{"formula": "Heusler Pd₂LiGe", "xc": "RPBE + Boltzmann transport with electron-phonon scattering", "remark": "the same calculation in r2SCAN missed its lab check on Hall coefficients for a constant mean free path; the lattice has imaginary phonons at 295 K in one or more functionals", "ordinary weak-field Hall coefficient at 295 K (negative if electron-like) [×10⁻¹⁰ m³/C]": 0.484, "phonon-limited Hall mobility at 295 K [cm²/(V s)]": 2.8}
{"formula": "Ga₃Pd₇", "sg": "C2/m", "case": "relaxed using the r2SCAN functional, b the shortest axis and a the longest", "xc": "LAK + Boltzmann transport with a constant mean free path", "remark": "the same calculation in r2SCAN missed its lab check; so anisotropic that a polycrystal's value can lie far from the mean", "ordinary weak-field Hall coefficient at 295 K (negative if electron-like) (averaged over directions) [×10⁻¹⁰ m³/C]": 0.407}
{"formula": "AlLuSi", "sg": "Cmcm", "case": "relaxed using the r2SCAN functional, a the shortest axis and b the longest", "xc": "PBEsol + Boltzmann transport with a constant relaxation time", "remark": "the same calculation in r2SCAN missed its lab check on Hall coefficients for a constant mean free path; the mean Hall coefficient's sign depends on the scattering that is assumed; so anisotropic that a polycrystal's value can lie far from the mean", "ordinary weak-field Hall coefficient at 295 K (negative if electron-like) (field along a) [×10⁻¹⁰ m³/C]": -2.93, "ordinary weak-field Hall coefficient at 295 K (negative if electron-like) (field along b) [×10⁻¹⁰ m³/C]": -3.15, "ordinary weak-field Hall coefficient at 295 K (negative if electron-like) (field along c) [×10⁻¹⁰ m³/C]": 3.74, "ordinary weak-field Hall coefficient at 295 K (negative if electron-like) (averaged over directions) [×10⁻¹⁰ m³/C]": -0.778}
{"formula": "InAuCa", "sg": "Pnma", "case": "r2SCAN-optimized geometry with lattice parameters b < a < c", "xc": "r2SCAN + Boltzmann transport with a constant relaxation time", "remark": "this method missed its lab check on Hall coefficients for a constant mean free path", "ordinary weak-field Hall coefficient at 295 K (negative if electron-like) (field along a) [×10⁻¹⁰ m³/C]": 3.75, "ordinary weak-field Hall coefficient at 295 K (negative if electron-like) (field along b) [×10⁻¹⁰ m³/C]": -5.62, "ordinary weak-field Hall coefficient at 295 K (negative if electron-like) (field along c) [×10⁻¹⁰ m³/C]": -2.91, "ordinary weak-field Hall coefficient at 295 K (negative if electron-like) (averaged over directions) [×10⁻¹⁰ m³/C]": -1.59}
{"formula": "Nb₅Se₄", "sg": "I4/m", "case": "relaxed using the r2SCAN functional", "xc": "HSE06 + Boltzmann transport with a constant relaxation time", "remark": "the same calculation in r2SCAN missed its lab check on Hall coefficients for a constant mean free path", "ordinary weak-field Hall coefficient at 295 K (negative if electron-like) (field along a) [×10⁻¹⁰ m³/C]": -0.549, "ordinary weak-field Hall coefficient at 295 K (negative if electron-like) (field along c) [×10⁻¹⁰ m³/C]": -5.61, "ordinary weak-field Hall coefficient at 295 K (negative if electron-like) (averaged over directions) [×10⁻¹⁰ m³/C]": -2.23}
{"formula": "Sn₂AgLi₂", "sg": "I4₁/amd", "case": "relaxed using the r2SCAN functional", "xc": "r2SCAN + Boltzmann transport with a constant relaxation time", "remark": "this method missed its lab check on Hall coefficients for a constant mean free path", "ordinary weak-field Hall coefficient at 295 K (negative if electron-like) (field along a) [×10⁻¹⁰ m³/C]": 4.66, "ordinary weak-field Hall coefficient at 295 K (negative if electron-like) (field along c) [×10⁻¹⁰ m³/C]": 3.17, "ordinary weak-field Hall coefficient at 295 K (negative if electron-like) (averaged over directions) [×10⁻¹⁰ m³/C]": 4.16}
{"formula": "C14 Os₂Y", "case": "relaxed using the r2SCAN functional", "xc": "r2SCAN + Boltzmann transport with a constant mean free path", "remark": "this method missed its lab check; a component's sign depends on the scattering that is assumed", "ordinary weak-field Hall coefficient at 295 K (negative if electron-like) (field along a) [×10⁻¹⁰ m³/C]": 1.04, "ordinary weak-field Hall coefficient at 295 K (negative if electron-like) (field along c) [×10⁻¹⁰ m³/C]": 1.89, "ordinary weak-field Hall coefficient at 295 K (negative if electron-like) (averaged over directions) [×10⁻¹⁰ m³/C]": 1.32}
{"formula": "L12 Pt₃Lu", "case": "relaxed using the r2SCAN functional", "xc": "r2SCAN + Boltzmann transport with a constant relaxation time", "remark": "this method missed its lab check on Hall coefficients for a constant mean free path", "ordinary weak-field Hall coefficient at 295 K (negative if electron-like) [×10⁻¹⁰ m³/C]": 2.41}
{"formula": "CoMo₃B₃", "sg": "Cmcm", "case": "r2SCAN-relaxed structure, a < b < c", "xc": "r2SCAN with spin–orbit coupling + Boltzmann transport with a constant mean free path", "remark": "the same calculation in r2SCAN missed its lab check; a component's sign depends on the scattering that is assumed", "ordinary weak-field Hall coefficient at 295 K (negative if electron-like) (field along a) [×10⁻¹⁰ m³/C]": 1.75, "ordinary weak-field Hall coefficient at 295 K (negative if electron-like) (field along b) [×10⁻¹⁰ m³/C]": 0.650, "ordinary weak-field Hall coefficient at 295 K (negative if electron-like) (field along c) [×10⁻¹⁰ m³/C]": -1.67, "ordinary weak-field Hall coefficient at 295 K (negative if electron-like) (averaged over directions) [×10⁻¹⁰ m³/C]": 0.243}
{"formula": "Ni₃La₇", "sg": "P6₃mc", "case": "relaxed using the r2SCAN functional", "xc": "PBEsol + Boltzmann transport with a constant mean free path", "remark": "the same calculation in r2SCAN missed its lab check", "ordinary weak-field Hall coefficient at 295 K (negative if electron-like) (field along a) [×10⁻¹⁰ m³/C]": 1.15, "ordinary weak-field Hall coefficient at 295 K (negative if electron-like) (field along c) [×10⁻¹⁰ m³/C]": -13.0, "ordinary weak-field Hall coefficient at 295 K (negative if electron-like) (averaged over directions) [×10⁻¹⁰ m³/C]": -3.55}
{"formula": "CsCl-type RhSc", "xc": "PBEsol + Boltzmann transport with electron-phonon scattering", "remark": "the same calculation in r2SCAN missed its lab check on Hall coefficients for a constant mean free path", "ordinary weak-field Hall coefficient at 295 K (negative if electron-like) [×10⁻¹⁰ m³/C]": 1.75, "phonon-limited Hall mobility at 295 K [cm²/(V s)]": 49}
{"formula": "CaAl₄", "sg": "I4/mmm", "case": "relaxed using the r2SCAN functional", "xc": "r2SCAN + Boltzmann transport with a constant mean free path", "remark": "this method missed its lab check; the mean Hall coefficient's sign depends on the scattering that is assumed; the bands' parts of the mean Hall coefficient nearly cancel, so unequal scattering could change even its sign; so anisotropic that a polycrystal's value can lie far from the mean", "ordinary weak-field Hall coefficient at 295 K (negative if electron-like) (field along a) [×10⁻¹⁰ m³/C]": -3.74, "ordinary weak-field Hall coefficient at 295 K (negative if electron-like) (field along c) [×10⁻¹⁰ m³/C]": -1.27, "ordinary weak-field Hall coefficient at 295 K (negative if electron-like) (averaged over directions) [×10⁻¹⁰ m³/C]": -2.92}
{"formula": "Ga₂Ta₃", "sg": "P4/mbm", "case": "relaxed using the r2SCAN functional", "xc": "PBEsol + Boltzmann transport with a constant relaxation time", "remark": "the same calculation in r2SCAN missed its lab check on Hall coefficients for a constant mean free path; so anisotropic that a polycrystal's value can lie far from the mean", "ordinary weak-field Hall coefficient at 295 K (negative if electron-like) (field along a) [×10⁻¹⁰ m³/C]": 3.24, "ordinary weak-field Hall coefficient at 295 K (negative if electron-like) (field along c) [×10⁻¹⁰ m³/C]": -0.175, "ordinary weak-field Hall coefficient at 295 K (negative if electron-like) (averaged over directions) [×10⁻¹⁰ m³/C]": 2.10}
{"formula": "Zr5AlSn3", "sg": "P63/mcm", "case": "r2SCAN structure", "xc": "LAK + Boltzmann transport with a constant mean free path", "remark": "the same calculation in r2SCAN missed its lab check; so anisotropic that a polycrystal's value can lie far from the mean", "ordinary weak-field Hall coefficient at 295 K (negative if electron-like) (field along a) [×10⁻¹⁰ m³/C]": -1.62, "ordinary weak-field Hall coefficient at 295 K (negative if electron-like) (field along c) [×10⁻¹⁰ m³/C]": 1.35, "ordinary weak-field Hall coefficient at 295 K (negative if electron-like) (averaged over directions) [×10⁻¹⁰ m³/C]": -0.630}
{"formula": "InAu₃", "sg": "Pmmn", "case": "relaxed using the r2SCAN functional, a the shortest axis and b the longest", "xc": "r2SCAN + Boltzmann transport with a constant mean free path", "remark": "this method missed its lab check; the mean Hall coefficient's sign depends on the scattering that is assumed; the bands' parts of the mean Hall coefficient nearly cancel, so unequal scattering could change even its sign", "ordinary weak-field Hall coefficient at 295 K (negative if electron-like) (field along a) [×10⁻¹⁰ m³/C]": -0.412, "ordinary weak-field Hall coefficient at 295 K (negative if electron-like) (field along b) [×10⁻¹⁰ m³/C]": 0.914, "ordinary weak-field Hall coefficient at 295 K (negative if electron-like) (field along c) [×10⁻¹⁰ m³/C]": 0.493, "ordinary weak-field Hall coefficient at 295 K (negative if electron-like) (averaged over directions) [×10⁻¹⁰ m³/C]": 0.332}
{"formula": "beta-Bi₂Pd", "case": "relaxed using the r2SCAN functional", "xc": "PBEsol + Boltzmann transport with a constant mean free path", "remark": "the same calculation in r2SCAN missed its lab check; without dispersion, so weakly bound layers or chains may lie too far apart; the lattice has imaginary phonons at 295 K in one or more functionals", "ordinary weak-field Hall coefficient at 295 K (negative if electron-like) (field along a) [×10⁻¹⁰ m³/C]": -2.05, "ordinary weak-field Hall coefficient at 295 K (negative if electron-like) (field along c) [×10⁻¹⁰ m³/C]": -3.09, "ordinary weak-field Hall coefficient at 295 K (negative if electron-like) (averaged over directions) [×10⁻¹⁰ m³/C]": -2.40}
{"formula": "Mg3Pd", "sg": "P63cm", "case": "r2SCAN structure", "xc": "PBEsol + Boltzmann transport with a constant relaxation time", "remark": "the same calculation in r2SCAN missed its lab check on Hall coefficients for a constant mean free path", "ordinary weak-field Hall coefficient at 295 K (negative if electron-like) (field along a) [×10⁻¹⁰ m³/C]": 1.82, "ordinary weak-field Hall coefficient at 295 K (negative if electron-like) (field along c) [×10⁻¹⁰ m³/C]": -0.197, "ordinary weak-field Hall coefficient at 295 K (negative if electron-like) (averaged over directions) [×10⁻¹⁰ m³/C]": 1.15}
{"formula": "B20 AlPt", "sg": "P2₁3", "case": "relaxed using the r2SCAN functional", "xc": "r2SCAN + Boltzmann transport with a constant mean free path", "remark": "this method missed its lab check", "ordinary weak-field Hall coefficient at 295 K (negative if electron-like) [×10⁻¹⁰ m³/C]": 15.1}
{"formula": "RhLaGe₂", "sg": "Cmcm", "case": "structure optimized with r2SCAN, axes chosen so that b > a > c", "xc": "HSE06 + Boltzmann transport with a constant mean free path", "remark": "the same calculation in r2SCAN missed its lab check; a component's sign depends on the scattering that is assumed; so anisotropic that a polycrystal's value can lie far from the mean", "ordinary weak-field Hall coefficient at 295 K (negative if electron-like) (field along a) [×10⁻¹⁰ m³/C]": 4.04, "ordinary weak-field Hall coefficient at 295 K (negative if electron-like) (field along b) [×10⁻¹⁰ m³/C]": -0.088, "ordinary weak-field Hall coefficient at 295 K (negative if electron-like) (field along c) [×10⁻¹⁰ m³/C]": 1.69, "ordinary weak-field Hall coefficient at 295 K (negative if electron-like) (averaged over directions) [×10⁻¹⁰ m³/C]": 1.88}
{"formula": "NiZr₂P", "sg": "P2₁/m", "case": "r2SCAN-optimized geometry with lattice parameters b < a < c", "xc": "LAK + Boltzmann transport with a constant relaxation time", "remark": "the same calculation in r2SCAN missed its lab check on Hall coefficients for a constant mean free path; so anisotropic that a polycrystal's value can lie far from the mean", "ordinary weak-field Hall coefficient at 295 K (negative if electron-like) (averaged over directions) [×10⁻¹⁰ m³/C]": 1.63}
{"formula": "Pt₅Ti₃", "sg": "Ibam", "case": "relaxed using the r2SCAN functional, a the shortest axis and b the longest", "xc": "HSE06 + Boltzmann transport with a constant mean free path", "remark": "the same calculation in r2SCAN missed its lab check", "ordinary weak-field Hall coefficient at 295 K (negative if electron-like) (field along a) [×10⁻¹⁰ m³/C]": 0.028, "ordinary weak-field Hall coefficient at 295 K (negative if electron-like) (field along b) [×10⁻¹⁰ m³/C]": 1.54, "ordinary weak-field Hall coefficient at 295 K (negative if electron-like) (field along c) [×10⁻¹⁰ m³/C]": 5.12, "ordinary weak-field Hall coefficient at 295 K (negative if electron-like) (averaged over directions) [×10⁻¹⁰ m³/C]": 2.23}
{"formula": "hexagonal close-packed Ti", "case": "relaxed using the r2SCAN functional", "xc": "LAK + Boltzmann transport with a constant mean free path", "remark": "the same calculation in r2SCAN missed its lab check; the lattice has imaginary phonons at 295 K in one or more functionals", "ordinary weak-field Hall coefficient at 295 K (negative if electron-like) (field along a) [×10⁻¹⁰ m³/C]": -1.84, "ordinary weak-field Hall coefficient at 295 K (negative if electron-like) (field along c) [×10⁻¹⁰ m³/C]": -0.015, "ordinary weak-field Hall coefficient at 295 K (negative if electron-like) (averaged over directions) [×10⁻¹⁰ m³/C]": -1.23}
{"formula": "CdLi₂Ge", "sg": "Fm3̄m", "case": "relaxed using the r2SCAN functional", "xc": "PBEsol + Boltzmann transport with a constant relaxation time", "remark": "the same calculation in r2SCAN missed its lab check on Hall coefficients for a constant mean free path; the lattice has imaginary phonons at 295 K in one or more functionals; the mean Hall coefficient's sign depends on the scattering that is assumed", "ordinary weak-field Hall coefficient at 295 K (negative if electron-like) [×10⁻¹⁰ m³/C]": -0.838}
{"formula": "famatinite Cu₃SbS₄", "case": "relaxed using the r2SCAN functional", "xc": "PBEsol + Boltzmann transport with a constant relaxation time", "remark": "the same calculation in r2SCAN missed its lab check on Hall coefficients for a constant mean free path; it has a gap, or nearly one, in some functional, so may be no metal; the mean Hall coefficient's sign depends on the scattering that is assumed", "ordinary weak-field Hall coefficient at 295 K (negative if electron-like) (field along a) [×10⁻¹⁰ m³/C]": -0.486, "ordinary weak-field Hall coefficient at 295 K (negative if electron-like) (field along c) [×10⁻¹⁰ m³/C]": -20.1, "ordinary weak-field Hall coefficient at 295 K (negative if electron-like) (averaged over directions) [×10⁻¹⁰ m³/C]": -7.04}